Computed values

## ordered Si0.5Sn0.5 (Pmma, no. 51), biaxial ε_∥ = -1.5%, (001) plane
PET-MAD-S 1.6 (machine-learned potential) results
wavenumber of the lowest-lying optical phonon at the Brillouin zone centre (negative if imaginary): 75.62 cm^-1

## Pt4NiAl3 (P3m1, no. 156)
MACE-MPA-0 (machine-learned potential) results
bulk modulus B: 173 GPa

## Zn2InGaO5 (P63/mmc), +4.5% biaxial strain in the (0001) plane
GGA-PBE results
strain perpendicular to the (0001) plane: -4.088 %

## ordered Co2Si0.5Ge0.5 (P-6m2, no. 187)
WC results
DOS within ~0.2 eV of E_F: 0.983 states/eV per atom

## PtSTe (F-43m, no. 216)
CHGNet 0.3.0 (machine-learned potential) results
polycrystalline longitudinal sound velocity: 2.403 km s⁻¹
polycrystalline shear wave velocity: 1.144 km s⁻¹
elastic-constant Debye temperature T_D: 131.2 K

## SiGe (I-4m2)
GGA-PBEsol results
DOS within ~0.2 eV of E_F: 0.361 states/eV per atom
⟨v_F⟩: 13.36 10⁵ m/s

## Pb5Ge3O8 (Cm, no. 8), biaxial ε_∥ = -1%, (010) plane
HSE06@PBE results
computed bandgap energy: 1.73 eV

## ordered ZnS0.5Se0.5 (P3m1, no. 156), biaxial ε_∥ = +2.4%, (0001) plane
HSE06@PBE results
computed E_g (direct): 2.517 eV

## Mg2GeSiO6 (Cc, no. 9), biaxial ε_∥ = +2.4%, (010) plane
HSE06@PBE results
computed bandgap energy: 5.13 eV

## CSi15 (Amm2)
AM05 results
remark: doubtful: it includes the strain energy of another functional's geometry
E_form: 0.10 eV per atom

## MnFe7B4 (Cmm2, no. 35), biaxial ε_∥ = +2.4%, (001) plane
GGA-PBEsol results
lattice parameter along the a axis: 4.233 angstrom
cell parameter along the b axis: 7.253 angstrom
c: 6.948 angstrom
density: 7.615 g/cm³
average nearest-neighbor distance: 2.139 angstrom
smallest first-neighbour distance of manganese: 2.177 angstrom

## Rb2PbO2 (P212121, no. 19)
r²SCAN results
mean atomic volume: 25.0 A^3/atom

## Ta3Mo3N4 (P4mm), +0.5% uniaxial strain along [110]
GGA-PBE results
computed bandgap energy: 0.00 eV

## HfTeSe, 2D sheet
RPBE results
conduction band minimum below the vacuum level: 4.61 eV

## TiNiSn (Amm2)
DFT-LDA results
DOS within ~0.4 eV of E_F: 0.958 states/eV per atom
spin polarization P close to the Fermi level: 0.19 %
largest local magnetic moment (spin contribution): 0.239 Bohr magnetons

## PbCdTe2 (P3m1, no. 156), under 0.5 GPa
GGA-PBE results
conduction-band effective mass: 0.30 m₀